First-principles data

As measured, CdS (P63mc) has an electron affinity of 4.5 eV (n-type). GAM predicts that rhombohedral cadmium sulfide(11-20) surface in R3m, #160 (6.2 Å slab) has an electron affinity (EA) of 3.94 eV. r²SCAN gives the (100) surface of BaSrRu2O6 in I-42m (5.6 Å film) a calculated energy band gap of 0.00 eV. r²SCAN predicts that an yttrium atom occupying an ytterbium lattice site in hexagonal PbPdYb in P-62m, #189 (sublattice concentration 1/9) (remark: doubtful) has a substitution energy E_sub of -0.24 eV. r2SCAN+SOC predicts that an indium atom occupying a silicon lattice site in orthorhombic Ti5Ge2Si in Fmmm, #69 (sublattice concentration 1/4) (remark: doubtful: it includes the strain energy of another functional's geometry) has a substitution energy E_sub of 1.48 eV. LDA gives trigonal Ta6GeSe11 in P3, #143 (well-separated dopants) (remark: doubtful: it includes the strain energy of another functional's geometry) a pair association energy (negative favors association) of -0.603 eV. LDA gives Cs2KCuF6 in Fm-3m a maximum local spin moment of 1.032 μ_B. rVV10 predicts that a gallium atom occupying a tellurium lattice site in trigonal InSiTe3 in P-31m, #162 (sublattice concentration 1/18) (remark: doubtful) has a substitution energy E_sub of 1.17 eV. HSE06 predicts that orthorhombic ordered Zn0.5Cd0.5Se in Pmn2_1, #31 has a median optical excitation energy of 6.263 eV and an enthalpy of mixing ΔH_mix from the P42/mnm end members ZnSe and CdSe of 20.53 meV/atom. r2SCAN+rVV10 gives monoclinic CoMn2S5O in Cm, #8 a ρ_calc of 3.792 g/cm^3, an avg. NN distance rNN of 2.142 Å, a lattice constant a of 14.64 Å, a length of lattice vector b of 3.195 Å, a cell length c of 6.830 Å and a lattice parameter β (conventional cell) of 108.8 deg. r2SCAN+D3(BJ) predicts that monoclinic ZrSeTe in P2_1/m, #11 has a heat of formation of -1.31 eV/atom. r²SCAN gives the (110) surface of CaHfNi2 in P4/mmm (6.8 Å film) a work function φ of 3.25 eV. r²SCAN predicts that Ba substituting for La in Sr2La2O5 in Cmce (1 in 8) has a total spin moment ms of the cell of 0.909 μ_B and a maximum local spin moment of 0.127 μ_B.